DFT results

Ti2Hf2P [P-3m1] by MACE-MPA-0 (machine-learned potential) -> bulk modulus 118 GPa
ordered In0.5Sc0.5N [I-42d] by PET-MAD-S 1.6+D3(BJ) (machine-learned potential) -> bulk modulus 138 GPa
Ca3PBr3 [Pm-3m] by LDA -> bulk modulus 48 GPa
chalcopyrite CuGaSe2 [I-42d] by PBEsol -> bulk modulus 71 GPa; vs experiment: bulk modulus 71 GPa (chalcopyrite)
AuNbBaAs2 [I-4m2] by MACE-MPA-0 (machine-learned potential) -> bulk modulus 60 GPa
AuNaH2 [R-3m] by LDA (remark: doubtful: it relaxed to a cell whose proportions differ from the given one's by over 8%) -> bulk modulus 35 GPa
MgSr2Sb2 [Cmc2_1] by PBEsol -> bulk modulus 33 GPa
ZrIn2MgN4 [I-42m] by HSE12 -> bulk modulus 143 GPa
Rb3SeO4H [P-43m] by MACE-MPA-0 (machine-learned potential) -> bulk modulus 30 GPa
AlGa2PSb2 [P3m1] by PET-OMat-S (machine-learned potential) -> bulk modulus 53 GPa
Y3In2Sc2N7 [R3m] by PET-OMat-S (machine-learned potential) -> bulk modulus 164 GPa
W5MnSi2 [P-4m2] by PBEsol -> bulk modulus 291 GPa
La3Ge [I4/mmm] by PET-OMAD-S (machine-learned potential) -> bulk modulus 47 GPa
PdCo8 [I4/mmm] by EAM (force field) -> bulk modulus 174 GPa
V2HfO4 [Imma] by PBEsol -> bulk modulus 232 GPa
Sn2AgIn2 [P3m1] by PET-OMat-S (machine-learned potential) (remark: doubtful: it relaxed to a cell whose proportions differ from the given one's by over 8%) -> bulk modulus 37 GPa
CaBaTi2O6 [Amm2] by LDA -> bulk modulus 128 GPa
CsRb4ICl4 [Imm2] by PET-OMAD-S (machine-learned potential) -> bulk modulus 14 GPa
ordered In0.25Ga0.5Al0.25Sb0.25As0.75 [Amm2] by PBEsol -> bulk modulus 60 GPa
InLiC [F-43m] by PET-OMat-S+D3(BJ) (machine-learned potential) -> bulk modulus 91 GPa
In6ZrAl [P4/mmm] by PBEsol -> bulk modulus 67 GPa
Mg2SrAsP [P3m1], superlattice with 1/1 periodicity by PBEsol -> bulk modulus 54 GPa
Ga2BaO4 [Ama2] by HSE06 -> bulk modulus 80 GPa
AgLi2AsS4 [I-42m] by PBEsol -> bulk modulus 41 GPa